Compound; System; Theory; Result
[MoO₂(O₂)(OH)]⁻ in aqueous solution; "roughly trigonal bipyramidal, singlet, ligand bound by 2 O; ligand, in any protonation state: peroxide"; B3LYP-D4/C-PCM with no outer waters; "shortest molybdenum–ligand oxygen bond distance 1.931 angstrom; longest bond length from Mo to the ligand's O 1.986 Å; bond distance between molybdenum and the oxo oxygen 1.722 angstrom; d(Mo–OH) 1.924 angstrom"
[MoO(O₂)₂(H₂O)₂] species in an aqueous medium; "distorted pentagonal bipyramidal, singlet, ligand bound by 4 O; ligand, in any protonation state: peroxide"; B3LYP-D4/C-PCM with no outer waters; "shortest molybdenum–ligand oxygen bond distance 1.927 angstrom; longest bond length from Mo to the ligand's O 1.949 Å; bond distance between molybdenum and the oxo oxygen 1.677 angstrom; shortest Mo–OH2 bond length 2.167 angstrom; length of the longest molybdenum–water bond 2.385 angstrom"